Q: What does LAK on r2SCAN geometries give for an In atom (bonded to 5 O at 2.09 to 2.25 Å) in low-density amorphous InGaZnO$_4$ (5.24 g/cm³) (non-defective cell, melt-quench realization 2) (remark: such values missed their lab check, which had only other elements; a learned potential made the glass)?
A: The nuclear quadrupole interaction constant C_Q(¹¹⁵In) is 238 MHz.